DFT results

HSE06 run on 4H-SiC (P63mc), B on C's site next to Ge on Si's site, 4H polytype, charge +1, spin 1, on the hexagonal site of Si and the quasi-cubic site of C, about C1 symmetry, nucleus: Si with 3 C at 1.88 to 1.89 Å and 1 B at 1.93 Å, 1.93 Å from the atom with the most spin (remark: the ground state is unsure; the isotropic part lacks core polarization) finished: isotropic ²⁹Si hyperfine coupling a = 17.6 MHz, axial ²⁹Si hyperfine coupling b (A∥ = a + 2b) = 0.39 MHz
r2SCAN on HSE06 geometries run on diamond cubic Si (Fd-3m), Sn on Si's site next to interstitial Ni, charge +1, spin 1/2, about Cs symmetry, nucleus: Si with 1 Ni at 2.26 Å and 4 Si at 2.34 to 2.47 Å, 2.26 Å from the atom with the most spin (remark: sensitive to the k-mesh; the isotropic part lacks core polarization) finished: isotropic ²⁹Si hyperfine coupling a = -12.2 MHz, axial ²⁹Si hyperfine coupling b (A∥ = a + 2b) = -7.77 MHz
r2SCAN on HSE06 geometries run on HfSiO4 (I41/amd), F on O's site next to a vacancy of O, charge 0, spin 1/2, about Cs symmetry, nucleus: Si with 2 O at 1.69 Å, with the most spin (remark: this charge is never the stable one; the isotropic part lacks core polarization) finished: isotropic ²⁹Si hyperfine coupling a = -67.4 MHz, axial ²⁹Si hyperfine coupling b (A∥ = a + 2b) = -57.7 MHz